Calculations on B33 HfPt (face: (0 1 0), rich: Pt) with r²SCAN yield a γ_(010) (most stable termination, Pt-rich limit) of 1.85 J/m^2 and a WF of the (010) termination with the lowest surface energy at the Pt-rich chemical potential limit of 4.10 eV.